{"formula": "RuIr2Co", "sg": "#123", "xc": "MACE-MPA-0 (machine-learned potential)", "C44 [GPa]": 227.9, "Poisson's ratio (Voigt–Reuss–Hill average)": 0.242, "longitudinal wave speed c_L in a polycrystal [km/s]": 5.954, "transverse sound velocity v_t of the polycrystalline aggregate [km/s]": 3.474, "Debye temperature derived from elastic moduli [K]": 480.5}